Simulation summary

the fcc Ir(111) / 4 atomic planes of CsCl-type RuAl(110) / fcc Ir(111) junction (listed from the bottom up, matched at 15:8:15 surface cells, strained by up to 2.2%, close-packed rows parallel, the two leads twinned) was studied in r²SCAN (remark: this method missed its lab check; an idealized interface; it has moments that may be an artifact), where its work of adhesion (between the RuAl and the upper Ir) equals 4.72 J/m².
Within GGA-PBEsol, the bcc Ta(110) / hcp Ru(0001) junction (listed from the bottom up, matched at 9:11 surface cells, strained by up to 0.1%, each crystal's close-packed rows turned from the last one's by 5°) (remark: the same calculation in r2SCAN missed its lab check; an idealized interface) is found to have a work of adhesion (between the lower Ta and the upper Ru) of 5.49 J/m².
the bcc Mo(110) / I4/mmm Pt2Si(112) junction (listed from the bottom up, matched at 6:2 surface cells, strained by up to 2.9%, each crystal's close-packed rows turned from the last one's by 16°) was studied in GGA-PBEsol (remark: the same calculation in r2SCAN missed its lab check; an idealized interface), where its work of adhesion (between the lower Mo and the upper Pt2Si) equals 3.91 J/m².
Within GGA-PBEsol, the hcp Ru(0001) / P-3m1 Pt2Al3(11-20) junction (stack given from the bottom up, 12/2 in-plane cell matching, maximum strain 2.1%, parallel close-packed rows) (remark: the same calculation in r2SCAN missed its lab check; an idealized interface) is found to have a work of adhesion (between the lower Ru and the upper Pt2Al3) of 3.73 J/m².
the bcc Mo(110) / 3 atomic planes of N-terminated rock-salt TiN(111) / bcc W(110) junction (bottom-to-top order, commensurate at 10:9:10 surface unit cells, ≤1.1% strain, close-packed directions aligned) was studied in RPBE (remark: the same calculation in r2SCAN missed its lab check; an idealized interface), where its work of adhesion (between the lower Mo and the TiN) equals 3.39 J/m² and its work of adhesion (between the TiN and the upper W) equals 3.64 J/m².
Within r²SCAN, the Ta (bcc)/Al (fcc) heterojunction with (110)/(111) interface planes (listed bottom to top, common cell with 5:6 surface unit cells, peak strain 2.3%, successive crystals' close-packed directions rotated 19°) (remark: this method missed its lab check; an idealized interface) is found to have a work of adhesion (between the lower Ta and the upper Al) of 3.49 J/m².
the hcp Ti(0001) / Si-terminated fluorite CoSi2(111) junction (listed from the bottom up, matched at 12:7 surface cells, strained by up to 1.1%, each crystal's close-packed rows turned from the last one's by 11°) was studied in GGA-PBEsol (remark: the same calculation in r2SCAN missed its lab check; an idealized interface), where its work of adhesion (between the lower Ti and the upper CoSi2) equals 4.10 J/m².
the junction of (110)-oriented bcc tungsten with (0001)-oriented C40-phase TaSi2 (listed bottom to top, common cell with 11:4 surface unit cells, peak strain 1.9%, successive crystals' close-packed directions rotated 11°) was studied in r²SCAN (remark: this method missed its lab check; an idealized interface), where its work of adhesion (between the lower W and the upper TaSi2) equals 4.64 J/m².
the face-centred cubic Cu(111) contact with a 4-atomic-layer rocksalt-structure TiC(001) interlayer (films in order from the bottom, supercell of 5/3/5 surface cells, strained ≤ 1.8% to match, close-packed rows of each film at 14° then 14° to those of the film below, no misorientation between the two leads) was studied in r²SCAN (remark: this method missed its lab check; an idealized interface), where its work of adhesion (between the TiC and the upper Cu) equals 1.99 J/m².
Within r²SCAN, the Ti-terminated rock-salt TiN(111) / hcp Ru(0001) junction (listed bottom to top, common cell with 7:9 surface unit cells, peak strain 1.2%, successive crystals' close-packed directions rotated 19°) (remark: this method missed its lab check; an idealized interface) is found to have a work of adhesion (between the lower TiN and the upper Ru) of 5.18 J/m².
Within r²SCAN, the fcc Rh(111) / 4 atomic planes of fcc Al(111) / fcc Rh(111) junction (bottom to top, strain up to 3.2%, close-packed rows parallel, leads aligned) (remark: this method missed its lab check; an idealized interface; it has moments that may be an artifact) is found to have a work of adhesion (between the Al and the upper Rh) of 5.09 J/m².
Within RPBE, the coincidence interface of tetragonal MoSi2(110) with N-terminated TiN(111) (periodic interface cell with 4:9 surface cells, 0.1° between the lattices, TiN strain 0.9% × 0.6%) (remark: the same calculation in r2SCAN missed its lab check; an idealized interface; a lower structure may exist) is found to have a work of adhesion of 1.73 J/m² and a work of separation (each face keeping its interfacial atoms) of 2.51 J/m².
the coincidence interface of Mo(110) with β-Si3N4(0001) (matched at 15:2 surface cells, rotated by 19.5°, Si3N4 strained by 3.6% and 1.5%) was studied in r²SCAN (remark: this method missed its lab check; an idealized interface; the partner is strained, as a thick film wouldn't be; a lower structure may exist), where its work of adhesion equals 3.16 J/m² and its work of separation (each face keeping its interfacial atoms) equals 3.30 J/m².
Within RPBE, the fcc Ir(111) / 4 atomic planes of fcc Rh(111) / fcc Ir(111) junction (bottom to top, strain up to 0.8%, close-packed rows parallel, leads aligned) (remark: the same calculation in r2SCAN missed its lab check; an idealized interface) is found to have a work of adhesion (between the Rh and the upper Ir) of 3.98 J/m².
Within GGA-PBEsol, the fcc Au(111) / bcc Mo(110) junction (stack given from the bottom up, 14/15 in-plane cell matching, maximum strain 1%, parallel close-packed rows) (remark: the same calculation in r2SCAN missed its lab check; an idealized interface) is found to have a work of adhesion (between the lower Au and the upper Mo) of 3.44 J/m².
Within RPBE, the CsCl-type RuAl(110) / 6 atomic planes of rock-salt TiN(001) / CsCl-type RuAl(110) junction (layers given from bottom to top, coincidence supercell of 7:10:7 surface cells, strain ≤ 0.9%, close-packed directions rotated by 9° then 9° from one crystal to the next) (remark: the same calculation in r2SCAN missed its lab check; an idealized interface) is found to have a work of adhesion (between the TiN and the upper RuAl) of 1.56 J/m².
Ru(0001) under a methylated silica monolayer that faces it with 4 methyl groups per Si8O12 cell (a model of a low-k dielectric) was studied in RPBE+D4 (remark: not checked against measurements; an idealized interface), where its work of adhesion equals 0.204 J/m².
Within r²SCAN, the bcc W/CsCl-type RhAl interface with contact planes W(110)//RhAl(110) (listed bottom to top, common cell with 11:6 surface unit cells, peak strain 0.9%, successive crystals' close-packed directions rotated 9°) (remark: this method missed its lab check; an idealized interface) is found to have a work of adhesion (between the lower W and the upper RhAl) of 3.86 J/m².
the bcc Mo(110) / D022 Al3Ta(112) junction (stack given from the bottom up, 12/3 in-plane cell matching, maximum strain 1%, parallel close-packed rows) was studied in RPBE (remark: the same calculation in r2SCAN missed its lab check; an idealized interface), where its work of adhesion (between the lower Mo and the upper Al3Ta) equals 3.71 J/m².
the coincidence interface of Cu(111) with O-terminated α-quartz SiO2(0001) (periodic interface cell with 4:1 surface cells, 0° between the lattices, SiO2 strain 2.8% × 2.8%) was studied in GGA-PBEsol (remark: the same calculation in r2SCAN missed its lab check; an idealized interface; the bare oxygen-rich face may have a lower form; the clean interface may be only metastable), where its work of adhesion equals 3.44 J/m² and its work of separation (each face keeping its interfacial atoms) equals 3.95 J/m².
Within RPBE, the fcc Ir(111) / 1 atomic plane of rock-salt TiN(001) / fcc Ir(111) junction (films in order from the bottom, supercell of 16/11/16 surface cells, strained ≤ 2.4% to match, close-packed rows of each film at 4° then 4° to those of the film below, no misorientation between the two leads) (remark: the same calculation in r2SCAN missed its lab check; an idealized interface) is found to have a work of adhesion (between the TiN and the upper Ir) of 1.62 J/m².
Within GGA-PBEsol, the bcc W(110) / C2/m CuAl(010) junction (listed bottom to top, common cell with 19:2 surface unit cells, peak strain 0.4%, successive crystals' close-packed directions rotated 2°) (remark: the same calculation in r2SCAN missed its lab check; an idealized interface) is found to have a work of adhesion (between the lower W and the upper CuAl) of 3.93 J/m².
the coincidence interface of B20 CoSi(001) with TiN(001) (matched at 4:9 surface cells, rotated by 0°, TiN strained by -2.4% and -2.4%) was studied in r²SCAN (remark: this method missed its lab check; an idealized interface; the interface was relaxed in a higher electronic state), where its work of adhesion equals 1.19 J/m².
Ir(111) under a methylated silica monolayer that faces it with 4 methyl groups per Si8O12 cell (model low-k dielectric) was studied in RPBE+D4 (remark: not checked against measurements; an idealized interface), where its work of adhesion equals 0.251 J/m².